reaction Ta(CH3NCH2)(N(CH3)2)* → Ta(N(CH3)2)* + CH3NCH2* on Al-terminated Al3Ta(110) by harmonic transition-state theory on RPBE//rev-vdW-DF2 (remark: a much lower path may exist) => log10 of the forward rate constant in s⁻¹ (200 °C) -5.7, log10 of the forward rate constant in s⁻¹ (300 °C) -2.3, log10 of the forward rate constant in s⁻¹ (400 °C) 0.0, log10 of the backward rate constant in s⁻¹ (300 °C, per site at unit coverages) 5.6
surface reaction MoF2_ads → MoF_ads + F_ads on single-crystal Mo(111) by r2SCAN+rVV10//rev-vdW-DF2 (remark: this method puts whole depositions too far uphill) => reaction energy (each species adsorbed separately) 0.23 eV
gas-phase dissociation Cr(acac) → Cr + acac, acac: acetylacetonato by ωB97M-V//ωB97X-D3(BJ) (remark: not checked against measurements) => bond dissociation energy at 0 K 3.49 eV
5-layer stack of WS2 in AbA BcB CaC BcB CaC stacking, anion positions in capital letters, lowest atomic plane first by HSE06 on r2SCAN+rVV10 geometries (remark: not checked against measurements) => valence band maximum relative to the vacuum above (at Γ) -5.549 eV, share of the valence band maximum on layer 1 from the bottom 4 %, share of the valence band maximum on layer 2 from the bottom 23 %, share of the valence band maximum on layer 3 from the bottom 41 %, share of the valence band maximum on layer 4 from the bottom 27 %, share of the valence band maximum on layer 5 from the bottom 6 %
interstitial C at the asymmetric 64° grain boundary (8 -9 1 12)/(3 2 -5 -18) in hcp Ru, site ranked 44 of 106 from the most stable by a learned potential, 0.8 solute atoms per nm² by DFT-PBEsol (remark: not checked against measurements) => segregation energy from its most stable site in bulk Ru (negative if bound) -0.74 eV
SiH3N(C(CH3)(NCH(CH3)2))(CH(CH3)2)/NiSi(111) (Ni/Si-terminated) by RPBE//rev-vdW-DF2 (remark: the same calculation in rev-vdW-DF2 missed its lab check) => adsorption energy (negative if bound) 0.68 eV, formation energy (against CH4(g), NH3(g), SiH4(g) and H2(g)) 8.99 eV
the gas-phase dissociative ionization e⁻ + SeCl(OEt) → Se(OEt) + Cl⁺ + 2 e⁻ by ωB97M-V//ωB97X-D3(BJ) (remark: not checked against measurements) => thermochemical threshold energy at 0 K 15.63 eV
anatase titanium dioxide in No. 141, Ti-site Bi (Bi_{Ti}) by DFT (r2SCAN) => distance from the Bi atom to its nearest neighbour, O (charge +1) 2.04 Å, displacement of the Bi atom from the lattice site (charge +1) 0.00 Å
SiH2I2 adsorbed on AlN(0001), with NH2 on three in four of the top Al atoms and NH3 on the rest, coverage 1.00 per nm², intact by ωB97M-V//r2SCAN+rVV10 (remark: not checked against measurements; the slab has an unscreened polarization field) => adsorption energy (negative if bound) -0.50 eV
tungsten (W) in No. 229, Fe substitutional (Fe_{W}) by r2SCAN + defect scattering theory (remark: spin-orbit coupling would change it) => residual resistivity in the dilute limit 4.12 μΩ cm per at.%
free-standing hexagonal BN monolayer with one N atom replaced by B by rev-vdW-DF2 (remark: the conduction band edge is a weakly bound state; such values missed their lab check) => transition level below conduction band (+1/0) 4.92 eV, transition level below conduction band (0/-1) 1.39 eV
gas-phase dissociation C6H5F⁺ → C6H4F⁺ (SMILES Fc1[c]cccc1) + H, parent molecule: fluorobenzene by ωB97M-V//ωB97X-D3(BJ) (remark: not checked against measurements) => dissociation energy at 0 K 4.79 eV
gaseous InHF, name: fluorohydridoindium by ωB97M-V without VV10//ωB97X-D3(BJ) => dipole moment 3.04 D
La2Si2O7 (amorphous), reaction La-O + H2O → La-OH + H-O of one molecule with one La-O bond, site: one bond selected for low TS energy, length: 2.75 Å, attacked La neighbours: 8 O, leaving O neighbours: 1 Si + 2 La, angles to the bond at O: 92°, 98° by transition-state theory on r2SCAN+rVV10 (remark: not checked against measurements; a learned potential made the glass; other bonds change too; rough, as the saddle's unstable mode wasn't resolved; the attacked bond doesn't fully break; the product is barely a minimum; no tunnelling or back reaction) => log10 of the prefactor in s⁻¹ (including the zero-point term, 25 °C) 14.2, log10 of the prefactor in s⁻¹ (including the zero-point term, 400 °C) 13.4, log10 of the prefactor in s⁻¹ (including the zero-point term, 900 °C) 13.2
β-Si3N4(0001) with 6.0 NH2 and 6.0 NH per nm², Ta atom (in Cl3H2NTa; bonded to N and 3 Cl, and to N of the surface) of the adsorbed product of the step N-TaCl4* + NH3 → N-TaCl3(NH2)* + HCl (earlier: TaCl5 binds at N-H and loses Cl as HCl), coverage 0.67 per nm² by r2SCAN+rVV10 (remark: the product may have lower forms) => bond length Ta-N 2.01 Å, shortest bond length Ta-Cl 2.37 Å, longest bond length Ta-Cl 2.38 Å, bond length Ta-N (to the surface) 1.82 Å, height above the adsorbate-free surface's top heavy atom 1.8 Å
HCO adsorbate on the mixed molybdenum/nitrogen termination of beta-Mo2N(001) by optB88-vdW//rev-vdW-DF2 (remark: the same calculation in rev-vdW-DF2 missed its lab check) => formation energy (against CH4(g), H2O(g) and H2(g)) 0.36 eV
HCl adsorbed on OH-terminated amorphous InGaZnO4 (6.9 OH nm⁻²), undissociated, 0.86 molecules/nm² by RPA+rSE@PBEsol//r2SCAN+rVV10 (remark: not checked against measurements; one small patch, and a learned potential made the glass; the surface is metastable, as it has a lower form; at best metastable, as a reacted form is lower in r2SCAN+rVV10) => adsorption energy (negative if bound) -0.27 eV
gaseous RuOBr4⁺, doublet, rearranged, cation of: tetrabromooxoruthenium by ωB97X-D3(BJ) => zero-point energy 0.187 eV, lowest harmonic wavenumber 30 cm-1, highest harmonic wavenumber 1085 cm-1
[MoF7]- in aqueous media, capped octahedral, singlet by B3LYP-D4/C-PCM with no outer waters => shortest bond length from Mo to F 1.881 Å, longest bond length from Mo to F 1.912 Å
F_O substitution in the TiN(001)/amorphous ZrO2/TiN(001) sandwich containing 5.2 extra O per nm², mixed Ti/Zr site (1 Ti, 2 Zr), 1.9 Å from the electrode's outermost plane at interface 1, 8.6×10¹³ cm⁻² by LAK (remark: one site in one model; only its sign was checked against measurements) => shift of the electron barrier (positive if the effective work function rises) -0.14 eV
Sc-doped wurtzite AlN with Sc on 25% of cation sites, (0001) film, equibiaxial strain +3%, one SQS realization, cell contents Al36Sc12N48 by DFT (LDA) (remark: the same calculation in r2SCAN+rVV10 missed its lab check) => optical permittivity perpendicular to c 5.22, optical permittivity along c 5.57
a-InGaZnO (In:Ga:Zn = 2:1:2), O atom (neighbours In at 2.07 Å (which has 5 O), Zn at 2.08 Å (4 O), In at 2.17 Å (5 O); 2.79 Å from the defect) at an O vacancy holding one H (charge +1; as H on metal; the missing O was bonded to 3 In and 1 Ga; nearest metals Ga at 1.9 Å, In at 2.2 Å, In at 2.4 Å, In at 2.5 Å and Ga at 3.4 Å) by DFT (r2SCAN) (remark: such values missed their lab check; a learned potential made the glass) => quadrupole coupling C_Q of ¹⁷O 5.92 MHz, field-gradient asymmetry η 0.29
the gas-phase dissociative ionization e⁻ + Ru(acac)(CO)2 → Ru(acac)(CO) + CO⁺ + 2 e⁻, acac: acetylacetonato by PBE0-D3(BJ)//ωB97X-D3(BJ) (remark: not checked against measurements) => thermochemical threshold energy at 0 K 16.43 eV
polar orthorhombic (Pca21) HfO2 with uncompensated vacancies on 1.56% of the O sites, stress-free, Hf32O63 cell, uniform polarization reversal with oxygen crossing the cation planes, through Pbcm by DFT (LDA) (remark: not checked against measurements) => switching barrier 152.1 meV per formula unit, energy of the reversed state relative to the start, with the dopants left in place 0.1 meV per formula unit, spontaneous polarization (half the charge switched along c) 66.6 μC/cm²
SiO2 on Si(001) (model 3), Si dangling bond (backed by three Si, a centre of the Pb family) with added NH2 near the interface, 0.9 Å into the Si from interface 1 by DFT (r2SCAN) (remark: one site in one model; the site was built around H, so may be tight; a lower structure may be missing; not checked against measurements) => binding energy (positive if bound) relative to a free NH2 radical (charge 0 before and after) 3.71 eV, binding energy (positive if bound) relative to a free NH2 radical (Fermi level at the VBM of Si) 3.71 eV, binding energy (positive if bound) relative to a free NH2 radical (Fermi level at mid-gap of Si) 3.71 eV, binding energy (positive if bound) relative to a free NH2 radical (Fermi level at the CBM of Si) 3.55 eV
lanthanum and tantalum co-doped tetragonal-phase HfO2 (P42/nmc), at 6.25% and 6.25% of cation sites, respectively, zero pressure, one Hf28La2Ta2O64 SQS by DFT (LDA) (remark: the same calculation in r2SCAN+rVV10 missed its lab check; the tetragonal cell is distorted, and is tetragonal only on average) => mean static permittivity (at fixed strain) 40.1, lowest principal static permittivity (at fixed strain) 21.8, middle principal static permittivity (at fixed strain) 37.5, highest principal static permittivity (at fixed strain) 61.1
a-InGaZnO (In:Ga:Zn = 3:2:1), Ga atom (bonded to 5 O; 3.25 Å from the defect) at an O vacancy holding two H (charge +2; as one H on metal and a hydroxyl; the missing O was bonded to 2 In, 1 Ga and 1 Zn; nearest metals Ga at 1.9 Å, Zn at 2.4 Å, In at 2.7 Å, In at 3.0 Å and In at 3.7 Å) by HSE06 on r2SCAN geometries (remark: such values missed their lab check; a learned potential made the glass) => quadrupole coupling C_Q of ⁷¹Ga 4.6 MHz
an isolated pair of neutral Li and Br atoms, lowest electronic state found, head-on collision, by centre-of-mass energy by scalar-relativistic CCSD(T) (remark: not checked against measurements) => distance of closest approach (at 1000 eV) 0.2847 Å
a-InGaZnO (In:Ga:Zn = 2:2:1), Zn atom (bonded to 4 O at 1.91 to 2.09 Å), quenched, defect-free, sample ID 3 by HSE06 on r2SCAN geometries (remark: such values missed their lab check; a learned potential made the glass) => quadrupole coupling C_Q of ⁶⁷Zn 29.0 MHz
rhodium silicide (RhSi) in No. 62, H diffusing interstitially by r2SCAN+rVV10 on rescaled r2SCAN geometries (remark: not checked against measurements) => migration barrier for diffusion along [010] (without zero-point energy) 0.43 eV, migration barrier for diffusion along [010] (with zero-point energy from r2SCAN) 0.46 eV
bare copper(111), reaction SiH2I2 → SiH2I* + I* at a full inhibitor layer of aniline (bound by aniline → C6H6N* + ½ H2; 5.4 per nm²), cell footprint 1.48 nm², gas pressure set to 10 Pa by transition-state theory on optB88-vdW//r2SCAN+rVV10 (remark: not checked against measurements; from a constrained structure, not a true saddle; with estimated vibrations) => Arrhenius activation energy of the reaction from the adsorbed state (400 °C) 3.46 eV, log10 of the rate constant of the reaction from the adsorbed state in s⁻¹ (400 °C) -11.7, log10 of the reaction probability per collision (400 °C) -26.4
AlMe2(OiPr) adsorbed on fluorinated β-Ga2O3(010), with 2.9 terminal F and 8.7 bridging F per nm², coverage 0.73 per nm², reacted: split into AlC4H10O (on F and Ga) and CH3 (on Ga), 1 Al-C bond opened by rev-vdW-DF2//r2SCAN+rVV10 (remark: not checked against measurements; counts from the monomer, though the vapour can be largely dimers; the surface is metastable, as it has a lower form; other products may be lower) => reactive adsorption energy from the gas (negative if exothermic) -3.76 eV